Computed values

CeNd5N6 (space group C2/m, no. 12) was studied in r²SCAN, where its NN Ce–N separation equals 2.48 Å and its NN Nd–N separation equals 2.55 Å. C14H10Au2CuN6 (space group P21/c) was studied in r2SCAN+rVV10, where its NN C–H separation equals 1.08 Å, its NN C–N separation equals 1.16 Å, its NN Au–C separation equals 1.97 Å and its NN Cu–N separation equals 1.97 Å. C12H30N2O7 (space group R3) was studied in r2SCAN+rVV10, where its NN H–O separation equals 0.98 Å, its NN C–H separation equals 1.09 Å, its NN O–N separation equals 1.39 Å and its NN C–N separation equals 1.46 Å. Sr2Mg16Zn (space group R3m, no. 160) was studied in r²SCAN, where its NN Mg–Zn separation equals 2.92 Å, its NN Mg–Mg separation equals 2.98 Å, its NN Sr–Zn separation equals 3.48 Å and its NN Sr–Mg separation equals 3.68 Å. Within r2SCAN+rVV10, NaGa2I8 (space group C2/m, no. 12) is found to have a NN Ga–I separation of 2.55 Å and a NN Na–I separation of 3.11 Å. Ti4VMn (space group C2/m, no. 12) was studied in r²SCAN, where its NN Ti–V separation equals 2.65 Å and its NN Ti–Mn separation equals 2.73 Å. TaRhPd2 (space group P4/mmm) was studied in r²SCAN, where its NN Pd–Pd separation equals 2.71 Å and its NN Ta–Rh separation equals 2.71 Å. Pd15Sn4Sb (space group P4/mmm, no. 123) was studied in r²SCAN, where its NN Pd–Sn separation equals 2.80 Å, its NN Pd–Pd separation equals 2.82 Å and its NN Pd–Sb separation equals 2.83 Å.